Simulation summary

| crystal | system | theory | E$_{mix}$ (reference: HfZrS$_{2}$Se$_{2}$ and HfZrS$_{2}$Te$_{2}$ sheets of the same type) [meV per atom] |
|---|---|---|---|
| Hf$_{2}$Zr$_{2}$S$_{4}$Te$_{3}$Se | 2D sheet | PBEsol | 3.247 |